DFT results

crystal; space group; case; method; theoretical band gap [eV]
Rb2MgCl4; #139; start: HSE06; G0W0@HSE06 with spin-orbit coupling; 8.30